DFT results

SnAlV₆ in P3̄; r2SCAN meta-GGA; density of states within about 0.4 eV of the Fermi level 1.217 states/eV per atom; energy relative to the Pm-3 order -21.51 meV/atom
Zn₄CuRu₃ in Cmcm; BEEF-vdW; density of states within about 0.4 eV of the Fermi level 0.999 states/eV per atom
Al₄NiCo₅Ti₂ in I4/mmm, +1.5% [001] uniaxial strain; DFT (PBEsol); density of states within about 0.4 eV of the Fermi level 0.700 states/eV per atom; energy relative to the unstrained cell 1.459 meV/atom; uniaxial stress, positive in tension 1.825 GPa
InAg₂SeS₂ in Cc, ε_biax = +3% in the (001) plane, all other strains zero; SOGGA (remark: doubtful: the average over energy may be far from the value at the Fermi level itself, and can even change the other way); density of states within about 0.4 eV of the Fermi level 0.514 states/eV per atom
TiMo₂WSe₈ in P3m1, +2.4% [112̄0] uniaxial strain; GFN1-xTB (tight binding) (remark: doubtful: it relaxed to a cell whose proportions differ from the given one's by over 8%); density of states within about 0.4 eV of the Fermi level 0.342 states/eV per atom; energy relative to the unstrained cell 4.047 meV/atom; uniaxial stress, positive in tension 2.669 GPa
PtCoO₄ in I4₁md, ferromagnetic; DFT-LDA; density of states within about 0.4 eV of the Fermi level 0.684 states/eV per atom; spin polarisation near the Fermi level -5.47 %; largest spin moment on one atom 0.986 μB
NiPtMo₄ in P2/m; HSEsol; density of states within about 0.4 eV of the Fermi level 0.616 states/eV per atom
Bi₂InLa in P6/mmm, with the lattice vectors of LaGaBi₂; r2SCAN meta-GGA (remark: doubtful); density of states within about 0.4 eV of the Fermi level 0.235 states/eV per atom
Ag₇PrO₁₂ in Im3̄, +2.25% [110] uniaxial strain; DFT (PBEsol); density of states within about 0.4 eV of the Fermi level 0.349 states/eV per atom; energy relative to the unstrained cell 2.273 meV/atom; uniaxial stress, positive in tension 2.797 GPa
Pt₂Nb₂VS₁₀ in P3̄m1; r²SCAN+D3(BJ); density of states within about 0.4 eV of the Fermi level 0.366 states/eV per atom; spin polarisation near the Fermi level 34.91 %; largest spin moment on one atom 1.308 μB
ZrNb3Se8 in R-3m, +1.2% biaxial strain in the (0001) plane; HSE06 hybrid DFT; density of states within about 0.4 eV of the Fermi level 0.378 states/eV per atom
MgFeO2 in P4/mmm; DFT (PBEsol); density of states within about 0.4 eV of the Fermi level 0.571 states/eV per atom; spin polarisation near the Fermi level -80.85 %; largest spin moment on one atom 3.493 μB
Nb₂V₂S₅Se₃ in Pm; r²SCAN+D3(BJ); density of states within about 0.4 eV of the Fermi level 0.446 states/eV per atom; spin polarisation near the Fermi level 35.25 %; largest spin moment on one atom 1.428 μB
Bi₄Hg₃La₃ in I4̄3d; DFT (PBEsol); density of states within about 0.4 eV of the Fermi level 0.570 states/eV per atom
Cd₈NbMn₃ in P3m1, pressurized to 10 GPa; SOGGA; density of states within about 0.4 eV of the Fermi level 0.579 states/eV per atom; spin polarisation near the Fermi level -29.88 %; largest spin moment on one atom 3.806 μB
In4Al3As4Bi3 in R3m, on the lattice of In4Al3As4Sb3; r2SCAN meta-GGA; density of states within about 0.4 eV of the Fermi level 0.078 states/eV per atom
Hg₄Cd₃S₃Se₄ in R3m, with the lattice vectors of Cd₃Pb₄S₃Se₄; r2SCAN meta-GGA (remark: doubtful: a control may not isolate what it is meant to, or may not be quite as described); density of states within about 0.4 eV of the Fermi level 0.162 states/eV per atom
Pt₄Zr₄SiGe₃ in Pm; r2SCAN meta-GGA; density of states within about 0.4 eV of the Fermi level 0.241 states/eV per atom; shear modulus (Hill average) 93.13 GPa; Young's modulus (Hill average) 239.1 GPa; Poisson's ratio (Hill average) 0.284; longitudinal speed of sound in a polycrystal 5.210 km/s; transverse speed of sound in a polycrystal 2.863 km/s
AgNi in Pmma, antiferromagnetic order between adjacent (100) planes; HSE06 hybrid DFT; density of states within about 0.4 eV of the Fermi level 0.254 states/eV per atom; largest spin moment on one atom 0.955 μB
TiMo2 in P63/mmc, on the lattice of TiCr2; HSE06 hybrid DFT; density of states within about 0.4 eV of the Fermi level 0.462 states/eV per atom
Ru2CoNiAl4 in P4/mmm, P4/mmm order with 100% unlike pairs; DFT (PBEsol); density of states within about 0.4 eV of the Fermi level 0.338 states/eV per atom
NiPdCaSrAs₄ in P1, under uniaxial strain of +1% in the [100] direction, other dimensions fixed; r2SCAN meta-GGA; density of states within about 0.4 eV of the Fermi level 0.371 states/eV per atom; energy relative to the unstrained cell 0.558 meV/atom; uniaxial stress, positive in tension 0.996 GPa
La4Zn4InSn3 in Pm; r²SCAN+SOC; density of states within about 0.4 eV of the Fermi level 0.524 states/eV per atom
CoZrGe in Pnma, -1% [010] uniaxial strain; HSE06 hybrid DFT; density of states within about 0.4 eV of the Fermi level 0.455 states/eV per atom; energy relative to the unstrained cell 1.095 meV/atom; uniaxial stress, positive in tension -2.205 GPa